Calculated properties

FeCo4Ga3 in P4/mmm, Ni substituting for Fe, 1 in 4
functional: r²SCAN
length of lattice vector a: 2.838 Å
lattice parameter c: 11.47 Å
average bond length at the dopant site (8 nearest neighbors): 2.433 Å
ΔV_atom/V_atom: -0.298 %

Mg2Ta2Ir3 in R-3m, Ru substituting for Ir (11-fold site), 1 in 12
functional: r²SCAN
length of lattice vector a: 4.437 Å
lattice parameter c: 21.64 Å
average bond length at the dopant site (11 nearest neighbors): 2.796 Å
ΔV_atom/V_atom: -0.184 %

Ba2 Ga3 Si1 in P6̄m2
functional: r²SCAN
length of lattice vector a: 4.329 Å
lattice parameter c: 10.29 Å

Cu3 O12 Ru4 in Im3̄, tin dopant on a ruthenium site (Sn_Ru), 12.5% Sn doping
functional: r²SCAN
length of lattice vector a: 7.341 Å
average bond length at the dopant site (6 nearest neighbors): 2.024 Å
ΔV_atom/V_atom: 1.439 %